{"compound": "CdSnS2", "space_group": "P4/mmm", "system": "neutral missing tin atom (VSn), 32-atom cell, from the pure elements", "method": "rev-vdW-DF2", "remark": "doubtful: it includes the strain energy of another functional's geometry", "defect formation energy [eV]": 0.58}